DFT results

NiCdO2, freestanding sheet by DFT (PBE) (remark: doubtful: the cell and its end members may not have kept one structure) → E_mix (reference: NiO and CdO sheets of the same type) 227.9 meV per atom